First-principles data

Zn4SSeTe2 [Pmm2], neutral V_S, 32-site supercell, all Δμ = 0 relative to the elemental phases / MACE-MPA-0+D3(BJ) (machine-learned potential) / ΔE$_{f}$: 3.80 eV
CaZnSi [P6$_{3}$/mmc, hexagonal], neutral $\mathrm{V_{Zn}}$, 24-atom cell, chemical potentials of the pure elements / DFT-r2SCAN / ΔE$_{f}$: 1.68 eV
YRuIrSi$_{2}$ [I$\bar{4}$m2, tetragonal], neutral $\mathrm{V_{Y}}$, 25-atom cell, chemical potentials of the pure elements / MACE-MPA-0 (machine-learned potential) / ΔE$_{f}$: 4.44 eV
TaNb4Si3 [C2/c], neutral Nb vacancy, 32-atom cell, from the pure elements / SOGGA (remark: doubtful: it includes the strain energy of another functional's geometry) / ΔE$_{f}$: 3.81 eV